Simulation summary

Task: estimate the PET-OMat-S+D3(BJ) (machine-learned potential) result for ordered Mg0.5Hg0.25Zn0.25S (I-42m).
Answer: lowest optical-branch frequency at the BZ center (negative for an imaginary mode) 48.28 cm-1

Q: What does GGA-PBEsol give for Bi2 P1 S1 (R-3m) (on the lattice of Bi2AsS) (remark: doubtful)?
A: The N(E) within ~0.2 eV of E_F is 0.471 states/eV per atom.

Task: estimate the MACE-MPA-0 (machine-learned potential) result for Cu1 Mg2 S4 Sc1 (I-42m) (remark: without LO-TO splitting).
Answer: highest Γ-point phonon frequency 328 cm-1

Q: What does MACE-MPA-0 (machine-learned potential) give for Co3 Ge3 Ni1 Si1 Ti2 (P1) (+1% uniaxial strain along [100])?
A: The energy relative to the unstrained structure is 0.992 meV/atom and the applied uniaxial stress (σ > 0 for tension) is 2.243 GPa.